Computed values

Experiment gives Ni (bcc, Im-3m) a saturation moment per atom of 0.52 μB (film under 3.5 nm thick on GaAs(001)).
Task: estimate the LDA result for Ni (space group Im-3m).
Answer: magnetic moment per atom 0.34 μB per atom

Task: estimate the WC result for rhombohedral Fe₂Pt (space group R32) (keeping the Ru₂Pt lattice).
Answer: magnetic moment per atom 1.94 μB per atom

Q: What does PBE give for trigonal Cd₂Mn₂SeTe₃ (space group P3m1) (+1.5% uniaxial deformation along [1-100])?
A: The magnetic moment per atom is 1.22 μB per atom.

Task: estimate the PBEsol result for orthorhombic TiVMn₂B₂ (space group Fmm2) (+3% [010]/[100] shear strain).
Answer: magnetic moment per atom 0.10 μB per atom